Simulation summary

When antipolar orthorhombic (Pbca) ZrO2 with Co on 6.25% of the cation sites and compensating vacancies on 3.12% of the O sites (stress-free, one quasi-random Zr30Co2O62 cell) is calculated with DFT (PBEsol) (remark: not checked against measurements), the pseudocubic short-axis length is 5.011 Å, the intermediate pseudocubic lattice parameter is 5.088 Å and the long-axis lattice parameter of the pseudocubic cell is 5.233 Å. When the aqueous cleavage of the Si-Si bond of Si(OSiH3)(SiH3)2-SiH3 (a cluster model of silicon under its native oxide) by F⁻ (3 further explicit waters, etchant at 1 mol/L, associative path) is calculated with r2SCAN-D4/SMD//B3LYP-D4 (remark: this method missed its lab check; the change with temperature is unreliable), the log₁₀(k_TST/s⁻¹) per bond (80 °C, [etchant] = 1 M) is -1.3. We ran r2SCAN+rVV10//rev-vdW-DF2 on SiH₂Br₂ on Si-terminated HfSi(210) (b < c < a setting) (remark: the same calculation in rev-vdW-DF2 missed its lab check; some starts fell apart, so it may be short-lived) and found that its ΔE_ads (negative for stable adsorption) is -2.06 eV and its formation energy relative to HBr(g), SiH₄(g) and H₂(g) is -3.66 eV. When chlorine substituting for oxygen in amorphous indium gallium zinc oxide (In:Ga:Zn = 1:1:4) (at an O position whose bonds measured 1.85 and 1.85 Å to Ga and 1.92 Å to Zn before the defect was introduced) is calculated with DFT (r2SCAN) (remark: a learned potential made the glass; not checked against measurements; one site in one model; includes a lasting rearrangement of the glass), the (−/+) thermodynamic transition level below the conduction band edge is -0.88 eV. When gaseous LaCp2 (name: bis(cyclopentadienyl)lanthanum) is calculated with r2SCAN-D4//ωB97X-D3(BJ) (remark: not checked against measurements; a ground state's spin is unsure), the adiabatic electron affinity is 0.51 eV. We ran rev-vdW-DF2 on atomic H adsorbed on Ru(0001) precovered with 0.6 cymene per nm² (1.59 nm² cell, cymene: p-cymene) (remark: this method missed its lab check on clean surfaces; the clean surface's cell may differ in width) and found that its ΔΔE_ads vs. clean surface (positive = weaker binding) is 0.06 eV. When the gas-phase reaction [GaHMe2]2 → 2 GaHMe2 is calculated with a collision-limit estimate on r2SCAN-D4//PBE0-D3(BJ) (remark: not checked against measurements), the log10 of the upper limit to the high-pressure-limit rate constant (s⁻¹) at 200 °C is 7.2, the log10 of the upper limit to the high-pressure-limit rate constant (s⁻¹) at 300 °C is 9.3 and the log10 of the upper limit to the high-pressure-limit rate constant (s⁻¹) at 400 °C is 10.7. When the surface reaction TiF₂(ads) → TiF(ads) + F(ads) on C49-TiSi₂(021) with Si termination (lattice parameters a < c < b) is calculated with harmonic transition-state theory on r2SCAN+rVV10//rev-vdW-DF2 (remark: the same calculation in rev-vdW-DF2 missed its lab check on barriers), the log10(k_rev/s⁻¹) at 300 °C, per site at unit coverages is 7.5.